When TaMnPtAl (F-43m) is calculated with WC, the density of states within about 0.2 eV of the Fermi energy is 0.788 states/eV per atom, the average electron speed at the Fermi level is 2.517 10⁵ m/s, the spin polarization near EF is 36.01 % and the maximum local spin moment is 0.584 Bohr magnetons.